DFT results

Q: What does rev-vdW-DF2 give for AlH(CH3)2 adsorbed on the Al/Ir termination of IrAl(110) (remark: a bond is so stretched that an adsorbate may be little more than its pieces)?
A: The shortest bond from adsorbate Al to surface Ir is 2.57 Å, the shortest bond from adsorbate Al to surface Al is 3.01 Å, the shortest bond from adsorbate H to surface Ir is 1.64 Å and the longest Al-C bond length within the adsorbate is 1.99 Å.